First-principles data

DFT-PBEsol gives CaBeSi (F-43m) a ΔHf of 0.05 eV/atom.
r2SCAN+D3(BJ) gives SrGa2H6 (#160) a ΔHf of -0.09 eV/atom.